Calculated properties

Formula & System & Theory & Bader charge on the reacting Zr atom in the transition state [e] & Bader charge on the reacting O atom in the transition state [e] & Bader charge on the reacting C atom in the transition state [e] & Bader charge on the reacting F atom in the transition state [e] \\
\hline
uncovered monoclinic ZrO$_{2}$ ($\bar{1}$11) & etch step CF4(g) → CF3 (on 1 O) + F (on 1 Zr) (CF4 breaking its C-F bond), 1.33 nm² cell & r²SCAN+rVV10 & 2.72 & -1.13 & 2.38 & -0.63 \\